Formula	Space group	Case	Method	Remark	Result
Q³ α-cristobalite SiO2(101) surface (4.9 SiOH nm⁻²)	-	band of the bend of OH bonded to Si (the higher in wavenumber of 2 such; one mode per cell) at the reacting site after the step Hf-O-H* + SiCl4 → Hf-O-SiCl3* + HCl (earlier: HfCl4 binds at O-H and loses Cl as HCl, then H2O replaces the grafted group's Cl with OH, releasing HCl (three times)), 1.6 nm² cell	DFT-PBEsol	such values missed their lab check in r2SCAN+rVV10; the product may have lower forms	wave number (harmonic) 1066 cm^-1
AlN (aluminum nitride)	-	H interstitial (H_i), charge -1, C3v symmetry, local vibrational mode: the 2nd highest of 2	RPBE at r2SCAN's lattice	-	wave number within the harmonic approximation 1342 cm^-1
H–Si(100)(2×1) with one Si–H bond per dimer atom	-	band of the antisymmetric Si-Cl stretch of Cl bonded to Si (one mode per cell) at the reacting site after the step Si-H* + Si(nPr)Cl3 → Si-Si(nPr)Cl2* + HCl, 1.2 nm² cell	rev-vdW-DF2	the product may have lower forms	wave number (harmonic) 524 cm^-1
alpha-Al2O3	R-3c	N on O's site next to Si on Al's site, charge 0, C1 symmetry, local vibrational mode: the only one, mainly a stretch of Si-N	PBEsol at r2SCAN's lattice	its lab check passed, but had no case like this	wave number within the harmonic approximation 953 cm^-1